{"formula": "D024 HfPd3", "sg": "P63/mmc", "case": "(0001) surface, 20.9 Å film", "xc": "PBE", "work function [eV]": 4.80}
{"formula": "TiNbB₂", "sg": "Amm2", "case": "(0 1 0) face, film thickness 8.2 Å", "xc": "LDA", "work function [eV]": 3.69}